Simulation summary

When trigonal GeTe2 (space group P-3m1) is calculated with vdW-DF-cx, the density is 6.70 g/cm³, the energy above competing phases is 67 meV/atom and the states at Fermi level is 0.56 per eV per atom.

When Nd2Ga2Te (space group R-3m) is calculated with r²SCAN, the density is 6.99 g/cm³, the energy above competing phases is -57 meV/atom and the states at Fermi level is 0.20 per eV per atom.

We ran r2SCAN+rVV10 on LiSrIn4 (space group Cmcm) and found that its density is 6.13 g/cm³, its energy above competing phases is 54 meV/atom, its cohesive energy is 2.76 eV/atom and its states at Fermi level is 0.31 per eV per atom.

When Tl4TeCl2 (space group I-42d) is calculated with r2SCAN+rVV10, the density is 7.63 g/cm³, the energy above competing phases is 26 meV/atom and the cohesive energy is 2.89 eV/atom.

When orthorhombic Ca3Ni2Ge3 (space group Cmcm) is calculated with GGA-PBEsol, the density is 4.91 g/cm³, the energy above competing phases is 17 meV/atom and the states at Fermi level is 0.69 per eV per atom.

We ran r2SCAN+rVV10 on monoclinic Hg8Cd3RhTe8S4 (space group Cm) and found that its density is 7.38 g/cm³, its energy above competing phases is 123 meV/atom and its cohesive energy is 2.24 eV/atom.

When monoclinic Zr4AsTe5 (space group Cm) is calculated with r2SCAN+rVV10, the density is 6.52 g/cm³, the energy above competing phases is 48 meV/atom, the cohesive energy is 5.04 eV/atom and the states at Fermi level is 0.42 per eV per atom.

We ran r²SCAN on Fe3Te4 (space group R-3) and found that its density is 6.89 g/cm³, its energy above competing phases is 74 meV/atom, its cohesive energy is 3.34 eV/atom and its states at Fermi level is 0.42 per eV per atom.

We ran r²SCAN on monoclinic La11LuY12O24(O2)12 (space group Cm) and found that its density is 5.83 g/cm³, its energy above competing phases is 30 meV/atom and its cohesive energy is 6.40 eV/atom.

When tetragonal RuAl3 (space group P42/mnm) is calculated with r2SCAN+rVV10, the density is 4.40 g/cm³, the energy above competing phases is 93 meV/atom and the cohesive energy is 4.97 eV/atom.

We ran r2SCAN+rVV10 on Ca3AlN3 (space group P21/c) and found that its density is 3.11 g/cm³, its energy above competing phases is -13 meV/atom and its cohesive energy is 4.80 eV/atom. Measurements on Ca3AlN3 (P21/c) find a density of 2.993 g/cm³ (monoclinic, single crystal, calculated from X-ray cell).

We ran r2SCAN+rVV10 on monoclinic Nb5S8 (space group C2/m) and found that its density is 5.05 g/cm³, its energy above competing phases is 40 meV/atom, its cohesive energy is 5.80 eV/atom and its states at Fermi level is 0.26 per eV per atom.

When tetragonal Sc2NiIr5B2 (space group P4/mbm) is calculated with r²SCAN, the density is 14.37 g/cm³, the energy above competing phases is 28 meV/atom, the cohesive energy is 6.82 eV/atom and the states at Fermi level is 0.31 per eV per atom.

We ran r²SCAN on orthorhombic FeCo5Ga6 (space group Immm) and found that its density is 9.05 g/cm³, its energy above competing phases is 73 meV/atom, its cohesive energy is 3.92 eV/atom and its states at Fermi level is 0.30 per eV per atom.

When Ga2O3 (space group Pbcn) is calculated with r²SCAN, the density is 6.63 g/cm³, the energy above competing phases is 77 meV/atom and the cohesive energy is 4.85 eV/atom. Experiment gives Ga2O3 (C2/m) a cohesive energy of 4.94 eV per atom (heats of formation). Experiment gives Ga2O3 (alpha, R-3c) a density of 6.44 g/cm³.

We ran r²SCAN on orthorhombic CdAlBiTe (space group Pmn21) and found that its density is 5.90 g/cm³, its energy above competing phases is -1 meV/atom and its cohesive energy is 2.59 eV/atom.

When rhombohedral La2NI2 (space group R-3m) is calculated with r2SCAN+rVV10, the density is 6.14 g/cm³, the energy above competing phases is 155 meV/atom, the cohesive energy is 4.85 eV/atom and the states at Fermi level is 0.41 per eV per atom.

When monoclinic MnRuSb6 (space group C2/m) is calculated with r²SCAN, the density is 7.06 g/cm³, the energy above competing phases is 3 meV/atom, the cohesive energy is 3.26 eV/atom and the states at Fermi level is 0.03 per eV per atom.

We ran r²SCAN on tetragonal HgZnS2 (space group I-42d) and found that its density is 6.09 g/cm³, its energy above competing phases is 22 meV/atom and its cohesive energy is 2.55 eV/atom.

When brownmillerite-type Ca2Al2O5 is calculated with r²SCAN, the density is 3.51 g/cm³, the energy above competing phases is -1 meV/atom and the cohesive energy is 6.15 eV/atom. Measurements on it find a density of 3480 kg/m³ (orthorhombic, prepared at 2500 MPa, X-ray density).

We ran optB86b-vdW on monoclinic PbSe3 (space group P21/m) and found that its density is 6.32 g/cm³ and its energy above competing phases is 96 meV/atom.

We ran r²SCAN on MnFeSn4 (space group I422) and found that its density is 8.08 g/cm³, its energy above competing phases is 89 meV/atom, its cohesive energy is 3.39 eV/atom and its states at Fermi level is 0.47 per eV per atom.

When rhombohedral V5Ga2C3 (space group R-3m) is calculated with r²SCAN, the density is 6.37 g/cm³, the energy above competing phases is -1 meV/atom, the cohesive energy is 5.77 eV/atom and the states at Fermi level is 0.51 per eV per atom.

We ran vdW-DF3-opt2 on trigonal Sc2NCl2 (space group P-3m1) and found that its density is 3.44 g/cm³, its energy above competing phases is -50 meV/atom and its states at Fermi level is 0.28 per eV per atom.

We ran GGA-PBEsol on β-V4As3 and found that its density is 7.10 g/cm³, its energy above competing phases is 52 meV/atom and its states at Fermi level is 0.80 per eV per atom.

We ran r²SCAN on tetragonal MnCoGa (space group P4/nmm) and found that its density is 8.15 g/cm³, its energy above competing phases is 40 meV/atom, its cohesive energy is 3.81 eV/atom and its states at Fermi level is 0.44 per eV per atom.

We ran GGA-PBEsol on hexagonal BaAl5 (space group P6/mmm) and found that its density is 3.53 g/cm³ and its states at Fermi level is 0.41 per eV per atom.

We ran r²SCAN on tetragonal Mo2Pd3 (space group I4/mmm) and found that its density is 11.35 g/cm³, its energy above competing phases is 55 meV/atom, its cohesive energy is 4.73 eV/atom and its states at Fermi level is 0.95 per eV per atom.

When parkerite-type Ni3Bi2S2 is calculated with r2SCAN+rVV10, the density is 8.67 g/cm³, the energy above competing phases is -19 meV/atom, the cohesive energy is 4.05 eV/atom and the states at Fermi level is 0.29 per eV per atom. When Ni3Bi2S2 (parkerite, Pmc21) is measured, the density is 8.4 g/cm³.

When cubic Au2TiAl (space group Fm-3m) is calculated with r²SCAN, the density is 11.81 g/cm³, the energy above competing phases is 41 meV/atom, the cohesive energy is 4.24 eV/atom and the states at Fermi level is 0.45 per eV per atom.

When tetragonal HfTaSe (space group P4/nmm) is calculated with rVV10, the density is 11.66 g/cm³, the energy above competing phases is 7 meV/atom and the states at Fermi level is 0.74 per eV per atom.

When monoclinic Er2C2Se (space group C2/c) is calculated with r²SCAN, the density is 8.29 g/cm³, the energy above competing phases is 49 meV/atom and the states at Fermi level is 0.25 per eV per atom.